Calculations on AlO$_{3}$V [R$\bar{3}$, rhombohedral] (start: r²SCAN) with G0W0@r2SCAN yield a QP gap E$_{g}$ from r2SCAN-based G0W0 of 1.58 eV, a spin-conserving E$_{g}$^dir (G0W0/r²SCAN) of 1.61 eV, an energy separation between spin-up and spin-down conduction band edges from one-shot GW on r2SCAN of 0.00 eV and an energy separation between the spin-up and spin-down valence band maxima in single-shot GW starting from r2SCAN of 0.00 eV.